Simulation summary

Task: estimate the DFT (LDA) result for Pd6NiBi [P4/mmm, tetragonal] (+1% uniaxial deformation along [001]).
Answer: electronic density of states near the Fermi level (within about 0.2 eV) 1.450 states/eV per atom, spin polarization near E_F -35.64 %, highest spin moment of any atom 0.561 Bohr magnetons, magneto-crystalline anisotropy energy per atom (positive values indicate an easy axis) -0.042 meV per atom, K_MCA (> 0 for an easy axis) -0.460 MJ/m³ and orbital magnetic moment μ_L of the most magnetic species 0.072 Bohr magnetons

Q: What does DFT-HSE06 give for CoSi2 [C2/m, monoclinic]?
A: The electronic density of states near the Fermi level (within about 0.2 eV) is 0.263 states/eV per atom.

Task: estimate the DFT-r2SCAN result for Co2WGe3 [P-4m2, tetragonal].
Answer: electronic density of states near the Fermi level (within about 0.2 eV) 0.172 states/eV per atom, shear modulus (VRH average) 67.74 GPa, Hill Young's modulus E_H 180.5 GPa, stiffness matrix element C11 307.9 GPa, stiffness matrix element C12 113.0 GPa and stiffness matrix element C13 118.2 GPa

Q: What does DFT-r2SCAN give for Ru5Pt4Mn [P4/mmm, tetragonal] (using the Fe5Pt4Mn cell parameters)?
A: The electronic density of states near the Fermi level (within about 0.2 eV) is 1.182 states/eV per atom.

Task: estimate the DFT-PBEsol result for Ti4Pt2Si3Ge [Amm2].
Answer: electronic density of states near the Fermi level (within about 0.2 eV) 0.627 states/eV per atom

Task: estimate the DFT-PBEsol result for HfTi2Ga4 [Immm, orthorhombic] (at 8 GPa).
Answer: electronic density of states near the Fermi level (within about 0.2 eV) 0.423 states/eV per atom

Q: What does optB86b-vdW give for LaCoZn [P-62m, hexagonal]?
A: The electronic density of states near the Fermi level (within about 0.2 eV) is 0.691 states/eV per atom.

Q: What does r2SCAN+SOC give for Ag7Pb3 [C2/m, monoclinic] (at 2.5 GPa)?
A: The electronic density of states near the Fermi level (within about 0.2 eV) is 0.298 states/eV per atom.

Q: What does DFT-HSE06 give for UCu2As2 [P-3m1, trigonal]?
A: The electronic density of states near the Fermi level (within about 0.2 eV) is 0.114 states/eV per atom, the spin polarization near E_F is 99.89 % and the highest spin moment of any atom is 1.898 Bohr magnetons.

Q: What does DFT-PBEsol give for Ni3Au2CuSn2 [Pm] (-1.2% uniaxial strain along [100])?
A: The electronic density of states near the Fermi level (within about 0.2 eV) is 0.553 states/eV per atom, the strain energy E_s is 0.730 meV per atom and the uniaxial stress (tension positive) is -1.482 GPa.

Q: What does DFT-HSE06 give for AuCu2GaS4 [I-42m, tetragonal] (under biaxial strain of -2% in the (001) plane)?
A: The electronic density of states near the Fermi level (within about 0.2 eV) is 0.512 states/eV per atom.

Q: What does DFT-r2SCAN give for CrFeH [Pmma]?
A: The electronic density of states near the Fermi level (within about 0.2 eV) is 0.730 states/eV per atom.